| crystal | system | functional | remark | log10 of the lowest-barrier hop's rate per second (charge +1, F moves to another place, at 100 °C) | log10 of the lowest-barrier hop's rate per second (charge +1, F moves to another place, at 250 °C) | log10 of the lowest-barrier hop's rate per second (charge +1, F moves to another place, at 400 °C) |
|---|---|---|---|---|---|---|
| F_O in a-InGaZnO4 (cooling rate 270 K/ps) | averaged over sites | DD-PBE0 + transition-state theory with r²SCAN prefactors | a learned potential made the glass; not checked against measurements; a lower hop is often missed; one hop doesn't show how mobile it is; leaves out hops that are too fast for the theory, which lowers the mean | -5.8 | -0.4 | 2.7 |